First-principles data

Within r2SCAN meta-GGA, ThU3Re8 [Cm] is found to have a ΔH_f of 0.0 eV per atom. Within band alignment in G0W0 (on r2SCAN's bands), AlBrO(010) [Pca2_1] is found to have an E_vac − E_VBM at the G0W0 level of 9.03 eV and an EA (G0W0, most stable surface) of 2.86 eV.